Q: What does r2SCAN give for a neutral vacancy on the Zn sublattice in Ba2ZnWO6 in Fm-3m (40-atom supercell, elemental reference states)?
A: The formation energy is 6.64 eV.

Q: What does LDA give for a Sb substitutional on Cd in CdGeO3 ilmenite in R-3 (with 25% antimony) (remark: doubtful: the moment doesn't fit the electron count, so bands are partly filled on this k-mesh)?
A: The net spin moment of the cell is 0.501 μB and the largest spin moment on one atom is 0.057 μB.

Task: estimate the PBEsol result for InGaAl4P6 in C222.
Answer: lattice constant a 5.538 Å, lattice constant b 16.54 Å and lattice constant c 5.538 Å

Q: What does PBEsol give for Sn2PbSi2Ge5 in C2?
A: The theoretical band gap is 0.00 eV.